DFT results

At the r2SCAN+rVV10//rev-vdW-DF2 level, HCN(a) → CN(a) + H(a) on NiSi(111)-Ni/Si (remark: the same calculation in rev-vdW-DF2 missed its lab check) shows an activation barrier from the adsorbed reactant of 1.41 eV and an energy of the transition state relative to the gas-phase reactant of -1.00 eV. At the rev-vdW-DF2 level, the reaction Pt(acac)* → Pt(CH3C(O)CHC(CH2)O)* + H* on Pt(111) (acac: acetylacetonate) (remark: this method missed its lab check) shows an activation barrier from the adsorbed reactant of 0.79 eV. According to optB88-vdW//rev-vdW-DF2, the reaction SiH3OH* → SiH2OH* + H* on Mo(110) (remark: the same calculation in rev-vdW-DF2 missed its lab check; it probably has a faster way to split) has an activation barrier from the adsorbed reactant of 0.09 eV and an energy of the transition state relative to the gas-phase reactant of -2.31 eV. According to rev-vdW-DF2, *SiClN(CH3)2 → *SiN(CH3)2 + *Cl on Mo3Si(110) (Si-terminated) (remark: this method missed its lab check) has an activation barrier from the adsorbed reactant of 0.60 eV. According to optB88-vdW//rev-vdW-DF2, the reaction Ti(CH3CH(CH3)O)4(NH3)* → Ti(CH3CH(CH3)OH)(CH3CH(CH3)O)3(NH2)* on N/Ti-terminated TiN(100) (remark: the same calculation in rev-vdW-DF2 missed its lab check; only an estimate, as no saddle converged) has an activation barrier from the adsorbed reactant of 1.37 eV. At the rev-vdW-DF2 level, the reaction CH2C(C)CHO* → CH2C(C)CO* + H* on Ru(10-15) (remark: this method missed its lab check) shows an activation barrier from the adsorbed reactant of 0.53 eV. At the optB88-vdW//rev-vdW-DF2 level, the SiN(a) → N(a) + Si(a) dissociation step on the Ir(111) facet (remark: the same calculation in rev-vdW-DF2 missed its lab check) shows an activation barrier from the adsorbed reactant of 0.22 eV. According to RPBE//rev-vdW-DF2, the reaction HCN* → CN* + H* on Cu(111) (remark: the reactant is unbound in this method, so this means little) has an activation barrier from the adsorbed reactant of 1.04 eV. At the optB88-vdW//rev-vdW-DF2 level, the fragmentation of surface-bound SiBr3CH3 into surface-bound SiBr3 and CH3 on the Si-terminated (021) plane of C49-type TiSi2 (a shortest, b longest) (remark: the same calculation in rev-vdW-DF2 missed its lab check) shows an activation barrier from the adsorbed reactant of 1.71 eV and an energy of the transition state relative to the gas-phase reactant of 1.15 eV. At the rev-vdW-DF2 level, Al(CH3)Cl2 dissociation into AlCl2 and CH3 on the Al-terminated (110) surface of γ-TiAl (remark: this method missed its lab check) shows an activation barrier from the adsorbed reactant of 0.37 eV and an energy of the transition state relative to the gas-phase reactant of -1.36 eV. At the RPBE//rev-vdW-DF2 level, the AlF(a) → Al(a) + F(a) dissociation step on the Rh(211) facet shows an activation barrier from the adsorbed reactant of 1.79 eV and an energy of the transition state relative to the gas-phase reactant of -1.61 eV. At the RPBE//rev-vdW-DF2 level, the conversion of PO* to O* + P* on a δ-Ni2Si(100) slab terminated by its Ni layer (bulk axes b < a < c) shows an activation barrier from the adsorbed reactant of 0.10 eV. According to RPBE//rev-vdW-DF2, surface decomposition of SiI2* to SiI* + I* on the Si termination of tetragonal-phase WSi2(112) (remark: a pose with a barely broken bond is lower; the saddle is mainly another motion than the bond's breaking) has an activation barrier from the adsorbed reactant of 0.06 eV. According to r2SCAN+rVV10//rev-vdW-DF2, HCl* dissociation into Cl* + H* over Si-terminated IrSi(011) (axis order b < a < c) (remark: the same calculation in rev-vdW-DF2 missed its lab check) has an activation barrier from the adsorbed reactant of 0.08 eV and an energy of the transition state relative to the gas-phase reactant of -0.31 eV. According to rev-vdW-DF2, the loss of one H atom from adsorbed CHNH to the Ni(111) surface, leaving HCN* and H* (remark: this method missed its lab check) has an activation barrier from the adsorbed reactant of 1.19 eV. According to RPBE//rev-vdW-DF2, H loss from cyclo[CCCH2CHCHCHCHCH]* to the surface, giving cyclo[CCCH2CHCHCCHCH]* + H*, on Al/Ir-terminated IrAl(110) has an activation barrier from the adsorbed reactant of 1.46 eV. According to RPBE//rev-vdW-DF2, the transfer of (CH3)3CN from adsorbed Mo((CH3)3CN)(NH3) to the Mo/N-terminated β-Mo2N(001) surface to leave adsorbed Mo(NH3) (remark: the program warned about an electronic state; the barrier may be too low, as DFT didn't follow the whole path) has an activation barrier from the adsorbed reactant of 0.67 eV. According to r2SCAN+rVV10//rev-vdW-DF2, the reaction AlH(acac)* → Al(acac)* + H* on Al-terminated RuAl(100) (acac: acetylacetonate) (remark: the same calculation in rev-vdW-DF2 missed its lab check) has an activation barrier from the adsorbed reactant of 1.58 eV. According to rev-vdW-DF2, CH3CH2C* → CH3CHC* + H* on the Si-terminated (10-11) surface of hexagonal MoSi2 (remark: this method missed its lab check) has an activation barrier from the adsorbed reactant of 0.34 eV. According to optB88-vdW//rev-vdW-DF2, N2(ads) → 2 N(ads) on W(110) (remark: the same calculation in rev-vdW-DF2 missed its lab check) has an activation barrier from the adsorbed reactant of 0.29 eV and an energy of the transition state relative to the gas-phase reactant of -1.26 eV. At the optB88-vdW//rev-vdW-DF2 level, the elementary step Co(PF2)(PF3)* → Co(PF2)* + PF3* on CoAl(110) with mixed Al/Co termination (remark: the same calculation in rev-vdW-DF2 missed its lab check; the saddle has no imaginary mode on a rigid slab; an earlier saddle may be higher) shows an activation barrier from the adsorbed reactant of 0.19 eV. According to RPBE//rev-vdW-DF2, *SiClN(CH3)2 → *SiN(CH3)2 + *Cl on Mo5Si3(110) (Si-terminated) has an activation barrier from the adsorbed reactant of 0.48 eV. According to rev-vdW-DF2, the reaction CHCHCH* → C2H2* + CH* on Si-terminated MnP-type RhSi(011) (axes b < a < c) (remark: this method missed its lab check) has an activation barrier from the adsorbed reactant of 2.04 eV. At the optB88-vdW//rev-vdW-DF2 level, the reaction Al(CH3)Cl2* → AlCl2* + CH3* on Al/Sc-terminated Al3Sc(111) (remark: the same calculation in rev-vdW-DF2 missed its lab check) shows an activation barrier from the adsorbed reactant of 0.82 eV and an energy of the transition state relative to the gas-phase reactant of -0.91 eV.